Computed values

Sr8Ag2N (space group C2/m, #12); r2SCAN+rVV10; atomic volume 39.8 A^3/atom
Hf2Ti3As2 (space group C2/m, #12); r2SCAN; calculated band-gap energy 0.00 eV
AgInW2O8 (space group C2/c, #15); r2SCAN; enthalpy of formation -1.98 eV per atom
C16H19BrO3 (space group P-1, #2); r2SCAN+rVV10; enthalpy of formation -0.22 eV per atom
MnCo3 (space group Fm-3m, #225); r2SCAN; R at λ = 450 nm 58 %; R at λ = 550 nm 62 %; R at λ = 633 nm 69 %; R at λ = 650 nm 69 %
Tm6Co30P19 (space group P-6, #174); r2SCAN; per-atom electron population of the occupied Tm(5d) states 2.5; per-atom electron population of the occupied Co(3d) states 7.9; band center ε_3d − E_F of occupied Co states -2.24 eV; per-atom electron population of the occupied P(3p) states 3.7; band center ε_3p − E_F of occupied P states -5.44 eV
Sr2Ca2P2O (space group I4/mmm, #139); r2SCAN; K_0 61 GPa
K2FeSnCl6 (space group P-1, #2); r2SCAN+U+rVV10; m_e* at 17° from [10−1] 2.1 m_e; m_e* at 22° from [111] 2.8 m_e; m_e* at 7° from [1−10] 3.0 m_e
CsGdMnSe3 (space group Cmcm, #63); r2SCAN+rVV10; total magnetic moment per atom 0.00 Bohr magnetons per atom
Fe2V2O7 (space group C2/m, #12); r2SCAN+U shifted to the HSE06 gap; refractive index at 589 nm in a direction 35° from the a axis 2.31; index of refraction for b-polarized light (589 nm) 2.47; refractive index at 589 nm at 24° to the c axis 2.53
C17H12FNO3 (space group P21); HSE06; calculated band-gap energy 3.63 eV
Sr2TaIr4Ge3 (space group P-4m2); r2SCAN; ⟨V_Bader⟩(Sr) 17.0 Å^3; ⟨V_Bader⟩(Ta) 15.5 Å^3; ⟨V_Bader⟩(Ir) 23.7 Å^3; ⟨V_Bader⟩(Ge) 16.0 Å^3
Li2Pb3PaS6 (space group C2/m, #12); r2SCAN; magnetisation μ_0M 0.040 T
Zr2CoBi (space group P21/m, #11); r2SCAN; enthalpy of formation -0.34 eV per atom
LaMg2Al (space group Cmcm, #63); r2SCAN; enthalpy of formation -0.24 eV per atom
SrCu2ZnGa (space group Imm2, #44); r2SCAN; R at λ = 450 nm 65 %; R at λ = 550 nm 76 %; R at λ = 633 nm 74 %; R at λ = 650 nm 73 %
ordered Y3CSe0.5S1.5 (space group C2/m, #12); r2SCAN; average QTAIM charge of Y 1.81 e; average QTAIM charge of C -2.36 e; average QTAIM charge of Se -1.49 e; average QTAIM charge of S -1.55 e
Ca3Cu5Ga6 (space group Pmmn, #59); r2SCAN; atomic volume 17.1 A^3/atom
Ba2Cu2Al3 (space group C2/m, #12); r2SCAN; Ba 5d partial density of states at the Fermi level per eV per Ba atom 0.73; Cu 3d partial density of states at the Fermi level per eV per Cu atom 0.079; Al 3p partial density of states at the Fermi level per eV per Al atom 0.33
V6CoSn (space group Pm-3, #200); r2SCAN; atomic volume 13.8 A^3/atom
La2CuAlSe5 (space group Cmc21, #36); r2SCAN shifted to the HSE06 gap; calculated excess of the optical onset over the energy gap 0.42 eV; direct absorption onset at α = 10 μm⁻¹ 2.75 eV; coefficient of direct absorption for 589 nm light 2.8 per μm; ideal PCE at 0.5 μm absorber thickness (direct transitions only) 19.8 %
Y5PdSe4 (space group C2/m, #12); r2SCAN; elastic stiffness constant C11 117 GPa; elastic stiffness constant C12 64.1 GPa; elastic stiffness constant C13 42.2 GPa; elastic stiffness constant C22 128 GPa; elastic stiffness constant C23 36.6 GPa; elastic stiffness constant C33 135 GPa
Ca5CuO6 (space group C2/m); r2SCAN shifted to the HSE06 gap; long-wavelength refractive index 1.87; high-frequency relative permittivity 3.48; refractive index n (λ = 589 nm) 1.91; birefringence in the long-wavelength limit 0.038; optical anisotropy Δn (589 nm) 0.040; V_d 26
CsAuTl (space group P21/c, #14); r2SCAN; density of states at the Fermi level with spin-orbit coupling 0.46 per eV per atom
Sc4MgRhGa2 (space group R-3m); r2SCAN; R at λ = 450 nm 46 %; R at λ = 550 nm 53 %; R at λ = 633 nm 54 %; R at λ = 650 nm 54 %
AuV2O6 (space group C2/c, #15); r2SCAN+U; magnitude of the spin contribution to the gold magnetic moment in the presence of SOC 0.30 μB
TlLaHgTe3 (space group Cmcm); r2SCAN+rVV10; formation energy relative to the convex hull 5 meV/atom; cohesive energy E_c 3.41 eV per atom; density ρ 7.48 g/cm^3; formation energy per atom including spin-orbit coupling -0.919 eV per atom
BaMgAl2Sn (space group Imm2); r2SCAN; density of states at the Fermi level 0.25 per eV per atom
SrPd5Te2 (space group Immm); r2SCAN; bare conduction-electron plasma energy E_p 3.31 eV; smallest principal Drude plasma energy ħω_p 2.88 eV; lowest plasmon excitation energy 12.80 eV; plasmonic quality factor −ε_1/ε_2 at 633 nm 0.03; solar energy absorption of an opaque layer 48 %; luminous transmittance of a 10 nm thick film 40 %
La5Mg4Al (space group P4/mmm); r2SCAN; La 5d partial density of states at the Fermi level per eV per La atom 1.07; La 4f partial density of states at the Fermi level per eV per La atom 0.11; Al 3p partial density of states at the Fermi level per eV per Al atom 0.55
Rb2LiRhH6 (space group P-3m1, #164); r2SCAN; valence-band separation E_v1 − E_v2 0.00 eV
NpHI2 (space group Cm, #8); r2SCAN+rVV10; per-atom electron population of the occupied Np(6d) states 2.1; per-atom electron population of the occupied Np(5f) states 4.2; centre of gravity of the occupied Np 5f states with respect to the top of the valence band -0.20 eV; per-atom electron population of the occupied H(1s) states 1.1; centre of gravity of the occupied H 1s states with respect to the top of the valence band -3.30 eV; per-atom electron population of the occupied I(5p) states 5.1